First-principles data

compound; system; method; remark; free-surface segregation energy from a substitutional site in bulk Al (negative if bound) (solute on the Al fracture surface) [eV]
Ga at the coincidence interface of Al(111) with Ti-terminated TiN(111); one solute atom per 0.90 nm², matched at 13:12 surface cells, rotated by 16.1°, TiN strained by -1.7% and -1.7%; r²SCAN; "not checked against measurements; an idealized interface, with no sites tried inside the TiN; the fracture surfaces are metastable; the conductor would break within itself first"; -0.47